Within DFT-PBEsol, PbFCl-type SrFI (in the BaFI lattice) (remark: doubtful) is found to have a mean NN distance of 2.868 Å. Within DFT-PBEsol, TiWAlC in P63mc (on the lattice of TiWRuC) is found to have a mean NN distance of 2.230 Å and an Al-site bond length averaged over the 12 nearest neighbours of 2.836 Å. TiZr2NbN4 in P-6m2 (in the HfZr2NbN4 lattice) was studied in DFT-PBEsol, where its mean NN distance equals 2.222 Å and its Ti-site bond length averaged over the 6 nearest neighbours equals 2.195 Å. VZrC2 in P-6m2 (in the VTaC2 lattice) was studied in DFT-PBEsol, where its mean NN distance equals 2.066 Å and its Zr-site bond length averaged over the 5 nearest neighbours equals 2.086 Å.